SnGeSe2 [Pmn21] by rVV10 → G<sub>H</sub> 14.99 GPa, isotropic Young's modulus in the Voigt–Reuss–Hill (VRH) scheme 38.26 GPa, Hill-averaged Poisson ratio 0.276
Sr<sub>2</sub>CuO<sub>3</sub>(010) [Immm], 3.9 Å film by GGA-PBE (remark: doubtful: it includes the strain energy of another functional's geometry) → surface energy per unit area 0.89 J/m2
In<sub>3</sub>AsP<sub>2</sub> [P4mm] by revPBE → D(E) averaged from about 0.4 eV below to about 0.4 eV above E<sub>F</sub> 0.376 states/eV per atom
Al<sub>6</sub>P<sub>2</sub>NAs<sub>3</sub> [P31m], tin atom occupying an aluminum lattice site (SnAl) (site 1 of 3), 1 in 18 by GGA-PBE → calculated width of the largest electronic gap close to E<sub>F</sub> 0.570 eV, calculated ε(lowest unoccupied) − ε(highest occupied) 0.000 eV
β-LiPb [Pm-3m], (110) surface, 9.9 Å film by GGA-PBE → work function 3.70 eV
B2 RuSi(110), 4.2 Å film by GGA-PBE → mean nearest-neighbor separation 2.473 Å, vertical distance between the film's topmost and bottommost nuclei 2.021 Å, shortest nearest-neighbor distance 2.473 Å
NbS2Br2 [P-1] by rev-vdW-DF2 → cell volume per atom 24.2 Å3/atom
PtTe2, In substituting for Pt in a sheet, 14.3% In by GGA-PBEsol (remark: doubtful) → net spin magnetization integrated over the cell 0.001 μ_B, max. atomic spin moment m<sub>s</sub> 0.000 μ_B